DFT results

Compound & System & Method & Remark & Quadrupole coupling C_Q of ¹⁷O [MHz] \\
\hline
amorphous InGaZnO4 (cooled at 270 K/ps) & O atom (bonded to 2 In, 1 Ga and 1 Zn; 3.00 Å from the defect) at interstitial H (charge +1; as a hydroxyl; nearest metals Zn at 2.6 Å, Ga at 2.7 Å, In at 2.7 Å, Zn at 2.7 Å and Zn at 2.8 Å) & LAK on r2SCAN geometries & such values missed their lab check; a learned potential made the glass & -2.50 \\